Simulation summary

Compound, Symmetry, System, Theory, Remark, Result
aqueous cleavage of the Si-B bond of SiF3-BH3⁻ (a cluster model of boron-doped silicon) by F⁻, -, "3 additional explicit water molecules, 1 M etchant, associative mechanism", PBE0-D3(BJ)/SMD//B3LYP-D4, this method missed its lab check; continuum solvation is poor at so high a charge, "complexation free energy at 25 °C (reactant complex minus separated reactants) 41.6 kJ/mol; ΔG‡(TS1) vs. separated reactants (Si–O formation + H transfer, 25 °C) 98.7 kJ/mol; ΔG(INT1, adduct) at 25 °C relative to separated reactants 91.7 kJ/mol; Gibbs energy ΔG of transition state 2 (transfer of hydrogen) relative to the infinitely separated reactants at 25 °C 134.3 kJ/mol; relative free energy at 25 °C of the adduct formed as the second intermediate, with the sum of the isolated reactants set to zero 27.2 kJ/mol; Gibbs energy of the third transition state relative to the separated reactants (Si-F forms and Si-B breaks, 25 °C) 80.5 kJ/mol"
H-covered diamond(110), -, "reaction CH3(g) + H* → CH4(g) (abstraction by a radical) at a surface C atom, 1.07 nm² cell", transition-state theory on ωB97M-V//r²SCAN+rVV10, r2SCAN+rVV10 missed its lab check on barriers, "log₁₀ of the rate of crossing the barrier from the gas, per free site, in s⁻¹, at p = 1 Torr and T = 700 °C 1.8; log₁₀ of the rate of crossing the barrier from the gas, per free site, in s⁻¹, at p = 1 Torr and T = 900 °C 2.3; log₁₀ of the rate of crossing the barrier from the gas, per free site, in s⁻¹, at p = 1 Torr and T = 1100 °C 2.6"
ZnTe, F-43m, "C on Te's site, charge -2", r²SCAN + T-matrix, not checked against measurements; the defect's scattering is probably a little low; a charged defect's resonance can depend on the cell's size, lowest phonon resonance frequency (sharp or broad resonance) in the scattering phase shifts 2.4 THz
grain-boundary diffusion of P along the (11-23)[1-100] symmetric tilt boundary of hcp Ru, -, -, DFT-r2SCAN, this method missed its lab check, "segregation energy from the Ru lattice interior, most stable bulk site as reference (negative = stable segregation) -1.71 eV"
amorphous-phase Al3O3N, -, "reaction Al-O + NH3 → Al-NH2 + H-O of one molecule with one Al-O bond, at one 1.77 Å bond picked as typical, with the attacked Al bonded to 3 O and 1 N, and the leaving O to 3 Al at angles of 112° and 114° to the bond, with the molecule beside it, before it reacts", r²SCAN+rVV10, a learned potential made the glass; other bonds change too, "separation between the Al under attack and the departing O 1.78 Å; Al–N distance (attacked atom to the molecule's N) 2.86 Å; N–H distance (N from the molecule, H the transferred atom) 1.03 Å; leaving O–transferred H separation 2.38 Å"
amorphous indium zinc oxide with an atomic In:Zn ratio of 1:5, -, "O atom (bonded to 4 Zn at 1.95 to 2.06 Å), sample 5, generated by quenching, no defect introduced", LAK on r²SCAN geometries, such values missed their lab check; a learned potential made the glass, ¹⁷O quadrupole coupling constant (C_Q) -2.85 MHz
ferroelectric Pca2_1 Hf0.5Zr0.5O2(001) film sandwiched between W(110) electrodes under short-circuit conditions, -, "8 cation planes, ordered alloy, bcc W strained to fit, abrupt single-domain slab, polarization taken from cubic fluorite, bottom to top, H interstitial sitting between cation planes 2 and 3 from the bottom, one per 79 Å², neutral cell", PBEsol on r²SCAN+rVV10 geometries, not checked against measurements, "hydrogen insertion energy referenced to H2 at 0 K, uncorrected 0.93 eV"
GaAlSb2, P-4m2, "interstitial Ti, an ordered alloy", DFT-HSE06, a lower state may be missing; a charge may not be stable; this method missed its lab check on levels, zero-phonon line (ZPL) for electron capture at q = +2 0.85 eV; reorganization energy for electron capture by the q = +2 defect 0.07 eV; emission peak energy for radiative electron capture in charge state +2 0.78 eV; free-to-bound emission linewidth at 300 K (electron capture in charge state +2) 0.14 eV
monoclinic zirconium(IV) oxide, "P21/c, No. 14", "calcium-carbon pair (Ca_Zr–C_O), charge +4, at a 3-fold site of O, C1 symmetry, local vibrational mode: the 2nd highest of 4", DFT-r2SCAN, "its lab check passed, but had no case like this", harmonic vibrational wavenumber 1453 cm^-1; vibrational frequency in the harmonic approximation with the defect's C labelled as ¹³C rather than ¹²C 1413 cm^-1
B on Si's site with added H near the interface of HfO2 on Si(001), -, "0.0 Å into the amorphous HfO2 from interface 1, the upper (001) face of Si against HfO2", DFT-HSE06, one site in one model; the passivant doesn't stay bonded at the defect, total spin moment in charge state 0 0.00 μ_B
amorphous SiO2 slab bearing 4.1 OH per square nanometer of surface, -, "band of the twist of CH2 bonded to C and N (the lower in wavenumber of 2 such; one mode per cell) at the reacting site after the step O-H* + SiMe3(NEt2) → O-SiMe2(NEt2)* + CH4, A_cell = 1.5 nm²", DFT-PBEsol, "not checked against measurements; one small patch, and a learned potential made the glass; the product may have lower forms", I_IR per cell (E ⊥ surface) 0.1 km/mol
an O dangling bond (backed by one Ge) with added H near the interface of GeO2 on Ge(001) (model 2), -, 4.3 Å into the amorphous GeO2 from interface 2, DFT-HSE06, one site in one model; a lower structure may be missing; its rebonding leaves an atom further out short of a bond; not checked against measurements, "hydrogen binding energy relative to the interstitial 4.1 Å inside amorphous GeO2, with the Fermi level at the germanium conduction band minimum (positive if bound) 1.30 eV"
HCOOH* → HCOO* + H* on Rh(211) already carrying 9.4 × 10¹⁴ CO/cm², -, lateral cell area: 1.07 nm², harmonic transition-state theory on RPBE//rev-vdW-DF2, -, "log10 k_b (s⁻¹ per site, unit coverages) at 300 °C 8.2; base-10 logarithm of the reaction probability per incident gas molecule at 300 °C, if not blocked by the layer -19.2"
tetragonal (P42/nmc) Hf0.5Zr0.5O2 with Sn on 6.25% of the cation sites, -, "clamped to the polar phase's (111) plane at +2% biaxial strain, in its own lowest orientation, one quasi-random Hf15Zr15Sn2O64 cell", r²SCAN+rVV10, "not checked against measurements; the tetragonal cell is distorted, and is tetragonal only on average", mean optical dielectric constant 4.83
amorphous indium gallium zinc oxide with an atomic ratio of In:Ga:Zn = 1:2:1, -, defects: none, DFT-r2SCAN, such values missed their lab check; a learned potential made the glass, "mean absolute C_Q(¹⁷O), avg. of 8 quenched samples 4.13 MHz; mean ¹⁷O QCC magnitude (C_Q, lowest of 8 quenched configurations) 3.94 MHz; ¹⁷O NMR quadrupolar coupling C_Q (mean absolute value, maximum over 8 melt-quench models) 4.35 MHz; 1σ scatter of the mean quadrupole coupling constant magnitude C_Q of ¹⁷O over 8 quenched samples 0.16 MHz; average absolute ⁶⁷Zn quadrupole coupling constant C_Q over 8 quenched models 22.7 MHz; mean size of the quadrupole coupling C_Q of ⁶⁷Zn, lowest of 8 quenched samples 17.9 MHz"
Ta substituting for Ni at the Σ9 (221)[1-10] symmetric tilt grain boundary in CsCl-type NiAl, -, one solute atom per 0.74 nm², DFT-PBEsol, not checked against measurements; may depend strongly on the coverage; the cut leaves faces that lie above the crystal's plain ones, "Rice-Wang change in work of separation per solute atom, solute left in its as-cleaved position (negative if embrittling) 0.29 eV"
wurtzite-type Al0.67Sc0.33N(0001) capacitor with Ti-terminated TiN(111) electrodes at zero bias, -, "8 cation planes thick, ordered alloy with zigzag chains of the rarer cation, rock-salt TiN strained to fit the film, abrupt single-domain model, polarized from bottom to top, with one N vacancy in the layer of cation plane 2 from the bottom, one per 55 Å², neutral cell, planes counted from the interface that the polarization points away from", r²SCAN+rVV10, not checked against measurements; the electrode is strained by up to 5.6%, PDOS of cation plane 7 at the Fermi level 0.0057 per eV per cation; PDOS of cation plane 8 at the Fermi level 0.020 per eV per cation
gas-phase reaction MoCp2 + Si(OH)(NH2)3 → MoH(OSi(NH2)3)Cp2, -, second reactant: a molecular model of a silanol on nitride; surface modeled: silicon nitride, ωB97X-D3(BJ), -, 298 K reaction entropy at 1 bar -209.3 J/(mol K); ΔZPE_rxn 7.9 kJ/mol
magnesium monoxide (MgO), -, "substitutional lead impurity at the magnesium site (Pb_Mg), N↑ − N↓ equivalent to 1 μB at q = +1 and 0 μB at q = 0", DFT-HSE06, "such barriers missed their lab check, and real ones can be far lower", "classical barrier to electron trapping by the defect in charge state +1, from configuration-coordinate curves 0.99 eV; Marcus-theory energy barrier to electron capture, initial charge +1 1.07 eV; classical thermal barrier for hole capture from the 1D configuration-coordinate model, starting charge state 0 0.96 eV; Marcus barrier for hole capture in charge state 0 0.76 eV"
gallium monoarsenide (GaAs), -, "oxygen-magnesium pair (O_As–Mg_Ga), charge 0, Cs symmetry, local vibrational mode: the 3rd highest of 4, shared by the defect's Mg and O", DFT-r2SCAN, -, kinetic energy distribution (KED) fraction for the Mg atom in the defect 0.41; kinetic energy distribution (KED) fraction for the O atom in the defect 0.26; kinetic energy fraction of the mode localized on the larger contributor of the 2 Ga neighbors at 1.97 Å from the defect O 0.11; lower of the kinetic energy distribution (KED) fractions for the 2 gallium atoms 1.97 Å from the defect's oxygen 0.11; normalized kinetic energy distribution (KED) weight in the mode for a neighboring As atom 2.60 Å away from the defect's Mg 0.02; tilt of the defect Mg atom's oscillation direction away from ⟨111⟩ 2 °
reaction CH* → C* + H* on Al-terminated γ-TiAl(110) precovered with 15.3 Al per nm², -, lateral cell area: 1.37 nm², optB88-vdW//rev-vdW-DF2, not checked against measurements, Δ_rE for separately adsorbed species -0.24 eV
anatase titanium(IV) oxide, "I41/amd, No. 141", "silver interstitial defect (Ag_i), lowest-energy state along the hop path", DFT-HSE06, not checked against measurements, "relaxation volume of the defect with charge +1, electron chemical potential at the VBM 9.5 Å³; defect relaxation volume in charge state +1 at E_F = E_CBM 9.3 Å³"
"Ge (001) (2×1 phase, H-capped elsewhere)", -, "band of the symmetric Ge-H stretch of GeH3 bonded to Ge (2 modes per cell) at the reacting site after the step Ge2H6(g) → GeH3* + GeH3* (at the two atoms of one dimer (bare Ge and bare Ge)), A_cell = 2.6 nm²", DFT-PBEsol, the product may have lower forms, ⟨d⟩ of the stretching bonds 1.537 Å
adsorbate-free Ir(111), -, "band of the umbrella of CH3 bonded to N (mixed with the antisymmetric deformation of CH3 bonded to N; 7 modes per cell) at the reacting site after the step Hf(NMe2)4 → Hf(NMe2)3* + NMe2*, A_cell = 1.0 nm²", DFT-PBEsol, not checked against measurements; the product may have lower forms, I_IR per cell (E ⊥ surface) 1.6 km/mol
the reaction Ti(N(CH3)2)3(Cp)* → Ti(N(CH3)2)2(Cp)* + N(CH3)2* on Si-terminated C54-TiSi2(111) precovered with 13.2 H per nm², -, 1.82 nm² cell, RPBE//rev-vdW-DF2, "the surface itself rearranges; the layer rearranges into a lower form than its reference; counts from the reactant's rearranged layer; the top may be too high, as its layer is in a higher form than the reactant's; the search may have missed a lower arrangement of the layer; may include a further rebuilding of the surface; the reactant is unbound in this method, so this means little", activation energy (E_a) relative to the adsorbed reactant state 1.50 eV
gaseous GeF(OH), -, name: fluoro(hydroxo)germanium, binary-encounter-Bethe (BEB) theory on G0W0 levels//ωB97X-D3(BJ), not checked against measurements, total electron ionization cross section at 12 eV 0.0753 Å²; total electron ionization cross section at 15 eV 0.575 Å²; total electron ionization cross section at 20 eV 1.83 Å²; total electron ionization cross section at 30 eV 3.79 Å²; total electron ionization cross section at 50 eV 5.58 Å²; total electron ionization cross section at 70 eV 6.15 Å²
zinc-blende aluminum monophosphide, "F-43m, No. 216", substitutional tellurium impurity at the phosphorus site (Te_P), r²SCAN with HSE06 band edges, a further charge may be stable; this method missed its lab check, maximum stable charge state 1 e; lower end of the stable charge-state range 0.00 e
2H-moly disulfide, -, "vacancy-chlorine pair (V_Mo–Cl_S), 2H polytype, at the measured lattice, charge -3, atom: Cl with 2 Mo at 2.45 to 2.46 Å and 5 S at 3.08 to 3.17 Å, part of the defect", DFT-r2SCAN, -, ground-state Bader charge of Cl -0.51 e
"O vacancy filled by one H in amorphous In-Ga-Sn oxide, In:Ga:Sn atomic ratio 1:1:1", -, "site average, E_F at the conduction-band edge, referenced to ½O2 and ½H2", HSE06 (relaxed in HSE06), a learned potential made the glass; not checked against measurements, ΔE_f (charge +1) 3.35 eV
antipolar orthorhombic (Pbca) Hf0.75Zr0.25O2 with La on 6.25% of the cation sites and compensating vacancies on 1.56% of the O sites, -, "stress-free, one quasi-random Hf23Zr7La2O63 cell", DFT-r2SCAN, not checked against measurements, shortest lattice parameter of the pseudocubic cell 5.045 Å; second-longest pseudocubic lattice parameter 5.116 Å; longest pseudocubic lattice parameter 5.271 Å
TiC, Fm-3m, "Ir migration by the vacancy mechanism, on C's site, paired with a vacancy of C", DFT-r2SCAN, not checked against measurements; activation energies built on it missed their lab check, "3D migration barrier 2.63 eV; highest transition-state energy among the impurity hops, referenced to the ground-state impurity–vacancy complex 2.63 eV"
gaseous SiBrI2, -, name: bromodiiodosilyl radical, binary-encounter-Bethe (BEB) theory on G0W0 levels//ωB97X-D3(BJ), this method missed its lab check, peak electron-impact TICS 18.8 Å²